| compound | case | theory | remark | solution energy (taking up rock-salt SrO and giving off monoclinic ZrO2) [eV per Sr] | change on doping in the vacuum-level step (face near the dopants minus far face) [eV] |
|---|---|---|---|---|---|
| a free-standing (111) film of 6 cation layers cut from monoclinic (P21/c) ZrO2 | bare, doped with 1 Sr for Zr and 1 O vacancy per 49 Å² cell, dopants in the outermost cation layer | LDA on r2SCAN+rVV10 geometries | not checked against measurements | -0.563 | -0.35 |